First-principles data

With PBE, we obtain for InAl2GaPAs3 (space group No. 6) (remark: doubtful) a hole conductivity effective mass (directional harmonic mean) of 0.151 m0.